DFT results

crystal & case & method & remark & bond-averaged S-Mo ICOHP for added S atoms with Mo coordination number 5 [eV] & mean ICOBI per S–Mo bond, added S with 5 Mo neighbors \\
\hline
initially bare Mo(100), after adsorbing 5.1 S per nm² & 0.79 nm² cell & r2SCAN+rVV10 & from a provisional projection; r2SCAN+rVV10's magnetism here may be an artefact & -2.56 & 0.39 \\